First-principles data

N12 predicts that NiBiNO (space group No. 129) has a formation energy from the elements of -0.11 eV atom⁻¹.
PET-MAD-S 1.6 (machine-learned potential) predicts that InAl5P2As4 (space group Cm) has a formation energy from the elements of -0.59 eV atom⁻¹.
GGA-PBEsol gives MgErNi4 (space group No. 216) a formation energy from the elements of -0.36 eV atom⁻¹.
optB88-vdW predicts that CsBaHgBi (space group No. 216) has a formation energy from the elements of -0.64 eV atom⁻¹.